Relaxed structures from a DFT study of the aqueous cleavage of the Si-O bond of SiF3-OSi(OH)3 (a cluster model of SiO2) by acid hydrolysis with H3O⁺; no further explicit waters

They can include metastable forms and fragments. Learned potentials proposed many of the starting structures.

The reactants' complex (3 F, 6 H, 5 O and 2 Si atoms, charge +1, singlet), relaxed in B3LYP-D4 in a continuum of water:
16
pbc="F F F"
O 0.124 -2.66 0.702
Si 0.633 -1.136 0.528
O 1.944 -0.909 1.445
O 1.033 -0.74 -1.023
O -0.562 -0.082 0.868
Si -1.425 1.203 1.178
F -2.471 1.487 0.026
F -2.242 1.04 2.522
F -0.527 2.498 1.323
O 0.212 1.185 -2.421
H -0.702 -2.967 0.297
H 1.993 -1.274 2.343
H 1.706 -1.25 -1.504
H 0.547 0.389 -1.831
H 0.502 2.028 -2.016
H -0.766 1.187 -2.437

The products' complex (3 F, 6 H, 5 O and 2 Si atoms, charge +1, singlet), relaxed in B3LYP-D4 in a continuum of water:
16
pbc="F F F"
O 0.561 2.172 1.855
Si 0.047 0.671 1.604
O 1.275 -0.212 0.768
O -0.145 0.05 3.074
O -1.108 0.42 0.51
Si -0.598 -0.546 -2.391
F -0.433 1.019 -2.328
F -2.072 -0.935 -1.983
F -0.416 -1.002 -3.894
O 0.536 -1.22 -1.457
H 0.714 2.786 1.12
H 2.221 -0.247 1.005
H -0.462 -0.858 3.201
H 0.832 -2.141 -1.578
H -2.026 0.709 0.626
H 1.074 -0.665 -0.13

An intermediate (3 F, 6 H, 5 O and 2 Si atoms, charge +1, singlet), relaxed in B3LYP-D4 in a continuum of water:
16
pbc="F F F"
O -1.578 -2.718 -0.339
Si -1.166 -1.214 -0.734
O -0.858 -1.263 -2.313
O -2.086 -0.002 -0.207
O 0.285 -0.872 0.146
Si 1.037 0.732 0.615
F 2.404 -0.033 0.911
F 0.564 1.342 -0.779
F 0.065 0.926 1.857
O 1.928 2.305 0.925
H -1.907 -2.939 0.547
H -0.626 -0.461 -2.807
H -2.89 0.275 -0.673
H 2.501 2.41 1.71
H 0.81 -1.656 0.412
H 1.517 3.17 0.728
